Computed values

Compound, Space group, Case, Method, Remark, Result
orthorhombic ScPb2NbO6, Amm2, -0.5% biaxial strain in the (001) plane, r²SCAN, doubtful, conduction-band effective mass 1.02 m_e
tetragonal MnCoNi6, P4/mmm, +1.6% biaxial strain in the (001) plane, PBE, -, calculated band gap 0.0 eV